formula & system & method & remark & common logarithm of the elementary-step rate constant in s⁻¹ at 25 °C, referenced to the adsorbed state & common logarithm of the elementary-step rate constant in s⁻¹ at 250 °C, referenced to the adsorbed state & common logarithm of the elementary-step rate constant in s⁻¹ at 600 °C, referenced to the adsorbed state \\
\hline
amorphous SiO2 with 4.1 OH per nm² & etch step (*O)Si(OH)3 + H2O(g) + H2O(g) → *OH + H2O(g) + Si(OH)4(g) (H2O breaking the last Si-O back bond, with a second H2O as the proton's relay; once the site has reacted with 1 H2O), at a site where one Si atom starts bonded to O at 1.61, O at 1.62, O at 1.63, O at 1.64 Å, 1.45 nm² cell & transition-state theory on rev-vdW-DF2//r2SCAN+rVV10 & r2SCAN+rVV10 missed its lab check on barriers; a higher saddle may lie on the way; one patch of a glass that a learned potential made; one site of one small amorphous model; the products lie above the transition state; the surface is metastable, as it has a lower form & -17.0 & -4.9 & 1.5 \\